Calculated properties

Task: estimate the WC result for CuFe$_{2}$S$_{3}$ in No. 62 (remark: doubtful: the run may have ended in a false, metastable or unconverged electronic or spin state).
Answer: density of states within about 0.4 eV of the Fermi level 0.696 states/eV per atom